Calculated properties

B4SnZn (Pmmm, No. 47) (at 16 GPa) was studied in PET-MAD-S 1.6 (machine-learned potential), where its atomic volume equals 9.8 Å³ per atom.